Calculated properties

Compound, Case, Functional, Remark, "Bulk-to-segregation-site energy difference for the solute, substitutional in bulk NiAl as reference (negative = exothermic segregation) [eV]"
Sn substituting for Ni at the Σ9 (221)[1-10] symmetric tilt grain boundary in CsCl-type NiAl, "Ni substitutional site, 2.8 Å off the boundary plane, 1 solute/0.74 nm²", r2SCAN, not checked against measurements, -1.21